Calculated properties

the reaction H2* → 2 H* on Si-terminated IrSi(011) (axes b < a < c) precovered with 15.3 Si per nm², 1.57 nm² cell | harmonic transition-state theory on optB88-vdW//rev-vdW-DF2 (remark: the same calculation in rev-vdW-DF2 missed its lab check on clean surfaces' barriers; a stray imaginary mode, so a lower structure may lie near; the layer is metastable) | log10 of the forward rate constant in s⁻¹ (200 °C): 3.7 | log10 of the forward rate constant in s⁻¹ (300 °C): 4.6 | log10 of the forward rate constant in s⁻¹ (400 °C): 5.3
amorphous Ga-Zn oxide (Ga:Zn = 2:1), Ga atom (bonded to 5 O at 1.84 to 2.05 Å), defect-free, quenched sample 5 | LAK on r2SCAN geometries (remark: such values missed their lab check; a learned potential made the glass) | quadrupole coupling C_Q of ⁷¹Ga: -20.9 MHz
amorphous In-Zn oxide (In:Zn = 5:1), Zn atom (bonded to 5 O; 3.95 Å from the defect) at interstitial H (charge -1; as a hydroxyl; nearest metals Zn at 2.5 Å, Zn at 2.7 Å, In at 2.8 Å, In at 2.8 Å and In at 2.9 Å) | HSE06 on r2SCAN geometries (remark: such values missed their lab check; a learned potential made the glass; it may ionize in a larger cell; metals trap two of the electrons, and in HSE06 such forms are almost never as stable as charge +1) | quadrupole coupling C_Q of ⁶⁷Zn: 11.4 MHz
a single Zr adatom at a B step (with a triangular microfacet) of Pd(111) | transition-state theory on PBEsol (remark: the same calculation in r2SCAN+rVV10 missed its lab check on barriers; the adatom is metastable, as it's lower once it enters or rearranges the surface; the program warned about an electronic state) | rate per path of descending the step by a hop (25 °C): 4.2e-09 s⁻¹ | rate per path of descending the step by a hop (100 °C): 5.6e-05 s⁻¹ | rate per path of descending the step by a hop (250 °C): 2.8 s⁻¹ | rate per path of descending the step by a hop (400 °C): 1100 s⁻¹
amorphous oxide with a metal composition of In:Ga:Zn = 2:1:1, Zn atom (bonded to 4 O; 3.72 Å from the defect) at an O vacancy holding one H (charge -1; as H on metal; the missing O was bonded to 1 Ga and 2 Zn; nearest metals Zn at 1.6 Å, Ga at 1.6 Å, Zn at 2.6 Å, Zn at 2.7 Å and Zn at 3.4 Å) | r²SCAN (remark: such values missed their lab check; a learned potential made the glass; it may ionize in a larger cell; metals trap two of the electrons, and in HSE06 such forms are almost never as stable as charge +1) | quadrupole coupling C_Q of ⁶⁷Zn: 17.6 MHz | field-gradient asymmetry η: 0.55
WF6 adsorbed on the bare (10-10) facet of Ru, non-dissociative adsorption, θ = 1.09 nm⁻² | r2SCAN+rVV10 (remark: this method missed its lab check) | adsorption energy (negative if bound): -2.54 eV
Al(Me-amd)(CH3)2 on the Al-terminated NiAl(100) surface, Me-amd: N,N'-dimethylacetamidinate | optB88-vdW//rev-vdW-DF2 (remark: the same calculation in rev-vdW-DF2 missed its lab check on binding energies; some starts fell apart, so it may be short-lived) | harmonic free energy of adsorption at 10 Pa (200 °C): -1.42 eV | harmonic free energy of adsorption at 10 Pa (300 °C): -1.06 eV | harmonic free energy of adsorption at 10 Pa (400 °C): -0.70 eV
gas-phase reaction InH2(CF3) → InH + CHF3 | transition-state theory on CCSD(T)//PBE0-D3(BJ) (remark: not checked against measurements) | log10 of the high-pressure rate constant in s⁻¹ (400 °C): -2.6
ZrO2 (Pca2₁), (011) film, -1% biaxial strain, homogeneous switching via Pbcm with O crossing the cation planes | r2SCAN+rVV10 | volume per cation site (at the transition state): 32.81 Å³ | theoretical band gap (at the transition state): 4.55 eV
otherwise clean InSb(110), reaction AsH3(g) + CH3* → AsH2* + CH4(g) (exchange with a surface group; the molecule's H atom bonds to the surface group's C atom, and the rest of the molecule stays on the surface) at a surface In atom, a neighbouring Sb bears H, 1.80 nm² cell | r2SCAN+rVV10 | zero-point correction to the activation barrier (from the adsorbed state): -0.07 eV | zero-point correction to the transition-state energy (relative to the separated reactants): -0.02 eV | zero-point correction to the adsorption energy before reaction: 0.05 eV | zero-point correction to the reaction energy (from the separated reactants to the separated products): 0.08 eV
4H-SiC, Ga substituting for Si neighboring the F interstitial, 4H polytype, charge -1, spin 1/2, on the hexagonal site of Si, about C1 symmetry, nucleus: C with 4 Si at 1.87 to 1.89 Å, 2.82 Å from the atom with the most spin | r2SCAN on HSE06 geometries (remark: this charge is never the stable one; in a test radical the isotropic part was over 25% off the all-electron value) | isotropic ¹³C hyperfine coupling a: 27.0 MHz | axial ¹³C hyperfine coupling b (A∥ = a + 2b): 6.28 MHz
gaseous CO2, name: carbon dioxide | binary-encounter-Bethe (BEB) theory on G0W0 levels//ωB97X-D3(BJ) (remark: not checked against measurements) | total electron-impact ionization cross section at 15 eV: 0.0844 Å² | total electron-impact ionization cross section at 20 eV: 0.609 Å² | total electron-impact ionization cross section at 30 eV: 1.94 Å² | total electron-impact ionization cross section at 50 eV: 3.35 Å² | total electron-impact ionization cross section at 70 eV: 3.91 Å² | total electron-impact ionization cross section at 100 eV: 4.11 Å²